Simulation summary

r2SCAN predicts that a neutral platinum monovacancy (4-fold site) in Y2MnPt3Si4 (space group P-4m2) (supercell size: 30 atoms) has a mean radial displacement of the defect's first coordination shell (positive outward) of 0.009 Å and a largest host-atom relaxation distance of 0.120 Å.
PBEsol predicts that Ag2HgSnS2Se2 (space group P1) has an atomic volume of 25.6 Å^3/atom.
PBEsol predicts that RbCl2F (space group P4/mmm) has a lowest Γ-point phonon frequency excluding acoustic modes (imaginary reported as negative) of 41.41 cm-1.
HSE06 gives SrZnSn2 (010) (space group P21/m) (9.0 Å slab) an electron work function of 3.85 eV.
PET-OMat-S (machine-learned potential) predicts that ε-Ti2N (001) (6.0 Å slab) has a surface energy σ of 2.54 J m⁻².
r2SCAN gives LaRhAl11 (space group P-1) a cell parameter a of 5.174 Å, a b lattice parameter of 6.857 Å and a lattice constant c of 7.180 Å.
LDA gives the neutral oxygen interstitial in Zr5TiN6 (space group P-3m1) (supercell size: 36 atoms) a near-Fermi-level density of states (DOS, window half-width ≈ 0.4 eV) of 0.316 states/eV per atom.
BEEF-vdW gives zinc at the gallium position in MnGaGe (space group P4/nmm) (1 in every 8 substituted) a near-Fermi-level density of states (DOS, window half-width ≈ 0.4 eV) of 0.518 states/eV per atom, an electron spin polarization in an energy window around EF of 6.28 %, a M_tot per cell of 17.73 Bohr magnetons and a max. atomic spin moment ms of 2.372 Bohr magnetons.
TASK gives magnesium at the platinum position in PtTe (space group R-3m) (Mg doping level: 3.85%) (remark: doubtful: the k-mesh, or the interpolation on it, may be too coarse) a near-Fermi-level density of states (DOS, window half-width ≈ 0.4 eV) of 0.416 states/eV per atom.
PBEsol predicts that vanadium at the antimony position in famatinite-type Cu3SbSe4 (1 in every 4 substituted) has a near-Fermi-level density of states (DOS, window half-width ≈ 0.4 eV) of 0.407 states/eV per atom.
r2SCAN predicts that Al2ScCd (space group I4/mmm) has a near-Fermi-level density of states (DOS, window half-width ≈ 0.4 eV) of 0.493 states/eV per atom.
r2SCAN+SOC gives Au substituting for Cu (site 4 of 4) in Cu11Al (space group P-62m) (1 in 33) (remark: doubtful) a near-Fermi-level density of states (DOS, window half-width ≈ 0.4 eV) of 0.265 states/eV per atom.
HISS+SOC gives the (11-20) surface of HfZrB4 (space group P6/mmm) (4.7 Å film) (remark: doubtful) an electron work function of 4.13 eV.
r2SCAN+D3(BJ)-ATM gives Ca2PtAu (010) (space group Amm2) (5.8 Å slab) a surface energy σ of 1.14 J m⁻².
rVV10 gives nitrogen at the selenium position (site 2 of 2) in Mo4SSe2Te5 (space group Cm) (1 in every 4 substituted) a substitution energy of 1.15 eV.
TM gives LaHfGe3 (space group P63/mmc) a near-Fermi-level density of states (DOS, window half-width ≈ 0.4 eV) of 0.258 states/eV per atom.
MS0 predicts that ZrAsS (100) (space group Immm) (7.2 Å slab) has a theoretical bandgap energy of 0.00 eV.
LDA predicts that KMoPO5Cl (100) (space group P4/nmm) (6.4 Å slab) has a net magnetization of 0.11 Bohr magnetons per atom.
r2SCAN gives Rb3Na2AuSb2 (11-20) (space group R-3m) (11.5 Å slab) a theoretical bandgap energy of 0.78 eV.
PBEsol gives BaAlSiF (100) (space group P4/nmm) (8.4 Å slab) (remark: doubtful: the gap is so narrow that the bands may be crossed or inverted) a theoretical bandgap energy of 0.03 eV.
PET-OMAD-S (machine-learned potential) predicts that Nb3W2Mo3 (space group P-1) has a K0 of 225 GPa.
LDA predicts that SrYPt2P2 (11-20) (space group P-3m1) (4.1 Å slab) (remark: doubtful: it includes the strain energy of another functional's geometry) has a surface energy σ of 1.49 J m⁻².
PBEsol predicts that palladium at the tantalum position (7-fold site) in Ta3B4 (space group Immm) (1 in every 15 substituted) has a substitution energy of 2.35 eV.
LDA predicts that a neutral native sulfur interstitial in CoNi5S8 (space group I-4m2) (supercell size: 28 atoms) has a near-Fermi-level density of states (DOS, window half-width ≈ 0.4 eV) of 0.598 states/eV per atom.